Calculated properties

[r²SCAN-D4//ωB97X-D3(BJ)] bimolecular gas-phase exchange PtCl₂(CO)₂ + Al(CH₃)₃ → Pt(CH₃)Cl(CO)₂ + Al(CH₃)₂Cl (remark: not checked against measurements): enthalpy of the singlet transition state relative to the separated reactants at 298 K = -9.2 kJ mol⁻¹
[ωB97M-V//PBE0-D3(BJ)] gas-phase reaction Hf(NMe2)3(OiPr) → Hf(NMe2)3(OH) + propene (remark: not checked against measurements): ΔH‡_298K for a single step = 270.1 kJ mol⁻¹, Gibbs free energy of activation at 298 K and 1 bar (one step) = 269 kJ mol⁻¹, Gibbs free energy of activation at 500 K and 1 bar (one step) = 269 kJ mol⁻¹, Gibbs free energy of activation at 700 K and 1 bar (one step) = 267 kJ mol⁻¹
[r²SCAN-D4//ωB97X-D3(BJ)] the gas-phase silylation Rh(CH2CHCH2)3 + Si2H6 → Rh(CH2CHCH2)2(SiH3) + SiH3CH2CHCH2 (remark: not checked against measurements): enthalpy of the singlet transition state relative to the separated reactants at 298 K = 45.0 kJ mol⁻¹
[optB88-vdW//PBE0-D3(BJ)] gas-phase reaction CH3CH2CH2N(CH3)CH3 → HN(CH3)2 + CH3CHCH2 (remark: the same calculation in ωB97M-V missed its lab check on main-group barriers): activation enthalpy ΔH‡ at 298 K, one step = 262.4 kJ mol⁻¹
[r²SCAN-D4//ωB97X-D3(BJ)] gas-phase protolysis Ni(CH2CHCH2)Cp + CH3OH → Ni(CH3O)Cp + CH3CHCH2 (remark: the same calculation in ωB97M-V missed its lab check on activation energies; spin-contaminated): enthalpy of the singlet transition state relative to the separated reactants at 298 K = 54.4 kJ mol⁻¹
[ωB97M-V//ωB97X-D3(BJ)] gas-phase silylation Mo((CH3)3CN)2(N(CH3)2)2 + Si2H6 → Mo((CH3)3CN)2(N(CH3)2)(SiH3) + SiH3N(CH3)2 (remark: not checked against measurements): enthalpy of the singlet transition state relative to the separated reactants at 298 K = 65.2 kJ mol⁻¹
[r²SCAN-D4//PBE0-D3(BJ)] the gas-phase reaction CH3N(CH3)CHO → HN(CH3)2 + CO (remark: the same calculation in ωB97M-V missed its lab check on main-group barriers): activation enthalpy ΔH‡ at 298 K, one step = 324.0 kJ mol⁻¹
[ωB97M-V//ωB97X-D3(BJ)] the gas-phase reaction CoCp(CO) + SiH3OH → CoH(OSiH3)Cp(CO), second reactant: a molecular model of a lone silanol, in its smallest model; surface modeled: silica (remark: not checked against measurements): enthalpy of the singlet transition state relative to the separated reactants at 298 K = 95.0 kJ mol⁻¹
[ωB97M-V//PBE0-D3(BJ)] gas-phase reaction Mg(OEt)2 + NH3 → Mg(NH2)(OEt) + EtOH (remark: not checked against measurements; the saddle lies below the separated products; the reactants first form a complex; the barrier from the reactants' complex may be much higher): enthalpy of activation at 298 K (one step, relative to separated reactants) = -35.2 kJ mol⁻¹, ΔG^‡ at 298 K, 1 bar for one step, referenced to isolated reactants = 9 kJ mol⁻¹, ΔG^‡ at 500 K, 1 bar for one step, referenced to isolated reactants = 40 kJ mol⁻¹, ΔG^‡ at 700 K, 1 bar for one step, referenced to isolated reactants = 71 kJ mol⁻¹
[r²SCAN-D4//ωB97X-D3(BJ)] gas-phase oxidative addition WCp2 + SiH2Cl2 → WH(SiHCl2)Cp2 (remark: the same calculation in ωB97M-V missed its lab check on activation energies; spin-contaminated; strong spin-orbit coupling is left out): enthalpy of the singlet transition state relative to the separated reactants at 298 K = 13.8 kJ mol⁻¹
[CCSD(T)//PBE0-D3(BJ)] gas-phase reaction ZrCl3(NEtMe) → ZrHCl3 + MeN=CHMe (remark: not checked against measurements; the saddle lies below the separated products): ΔH‡_298K for a single step = 170.0 kJ mol⁻¹
[ωB97M(2)//PBE0-D3(BJ)] gas-phase reaction Bi(NEtMe)3 + H2O → Bi(NEtMe)2(OH) + HNEtMe (remark: not checked against measurements; the barrier from the reactants' complex may be much higher): enthalpy of activation at 298 K (one step, relative to separated reactants) = 3.7 kJ mol⁻¹